Computed values

crystal & system & method & remark & E − [0.667 E(rs-MgO) + 0.333 E(wz-BeO)] [meV per formula unit] \\
\hline
rocksalt-structured MgO/BeO superlattice with (001) interfaces & 2 and 1 cation planes in turn, stress-free & DFT (LDA) & not checked against measurements; the rock-salt cell is probably only metastable; functionals give different forms of the rock-salt cell & 391.1 \\